- LiAgAl2 (P4/mmm): HSE06 hybrid DFT (remark: doubtful: it includes the strain energy of another functional's geometry) heat of formation -0.06 eV/atom
- BeZn4S5 (I-4m2): BEEF-vdW volume 19.2 Å³ per atom
- CsSrAs (P4/nmm): GGA-PBEsol average electron effective mass 0.22 m₀
- Ba2ZnSi (Amm2): GGA-PBEsol heat of formation -0.29 eV/atom